Simulation summary

With rev-vdW-DF2, we obtain for I6VZr in P-31m, trigonal a largest spin moment on one atom of 2.324 μB.